| formula | system | theory | remark | result |
|---|---|---|---|---|
| gas-phase reaction ZnCl(StBu) → ZnCl + StBu | - | PBE0-D3(BJ) | not checked against measurements | bond dissociation enthalpy at 298 K 321.5 kJ/mol; reaction entropy at 298 K and 1 bar 159 J/(mol K) |
| gas-phase reaction Pd(dmp)2 → Pd(dmp) + dmp | dmp: 3-dimethylaminopropyl | ωB97M(2)//PBE0-D3(BJ) | not checked against measurements | bond dissociation enthalpy at 298 K 364.4 kJ/mol |
| the gas-phase reaction AsI2 → AsI + I | - | ωB97M(2)//PBE0-D3(BJ) | - | bond dissociation enthalpy at 298 K 191.4 kJ/mol |
| the gas-phase reaction AsH2(SiMe3) → AsH2 + SiMe3 | - | ωB97M-V//PBE0-D3(BJ) | - | bond dissociation enthalpy at 298 K 289.9 kJ/mol; Gibbs energy of reaction at 298 K and 1 bar 243 kJ/mol; Gibbs energy of reaction at 500 K and 1 bar 211 kJ/mol; Gibbs energy of reaction at 700 K and 1 bar 180 kJ/mol |
| gas-phase reaction SiH3(OiPr) → SiH3 + OiPr | - | r2SCAN-D4//PBE0-D3(BJ) | not checked against measurements | bond dissociation enthalpy at 298 K 430.3 kJ/mol |
| the gas-phase reaction Ir(Me-amd)(C2H4)2 → Ir(C2H4)2 + Me-amd | Me-amd: N,N'-dimethylacetamidinato | CCSD(T)//PBE0-D3(BJ) | not checked against measurements; the program warned about an electronic state | bond dissociation enthalpy at 298 K 367.8 kJ/mol |
| gas-phase reaction SiCl3(NH2) → SiCl3 + NH2 | - | PBE0-D3(BJ) | not checked against measurements | bond dissociation enthalpy at 298 K 439.2 kJ/mol; reaction entropy at 298 K and 1 bar 156 J/(mol K) |
| gas-phase reaction InF3(C2H4) → InF3 + C2H4 | - | CCSD(T)//PBE0-D3(BJ) | - | bond dissociation enthalpy at 298 K 71.2 kJ/mol |
| gas-phase reaction WCl4(OH)2 → WCl3(OH)2 + Cl | - | CCSD(T)//PBE0-D3(BJ) | - | bond dissociation enthalpy at 298 K 218.2 kJ/mol |
| the gas-phase reaction GaF3(NH2Me) → GaF3 + MeNH2 | - | CCSD(T)//PBE0-D3(BJ) | - | bond dissociation enthalpy at 298 K 171.8 kJ/mol |
| the gas-phase reaction Rh(allyl)(CO)2 → Rh(CO)2 + allyl | - | PBE0-D3(BJ) | not checked against measurements | bond dissociation enthalpy at 298 K 311.3 kJ/mol; reaction entropy at 298 K and 1 bar 193 J/(mol K) |
| the gas-phase reaction Ti(NMe2)(OMe)3 → Ti(NMe2)(OMe)2 + OMe | - | CCSD(T)//PBE0-D3(BJ) | not checked against measurements | bond dissociation enthalpy at 298 K 408.2 kJ/mol |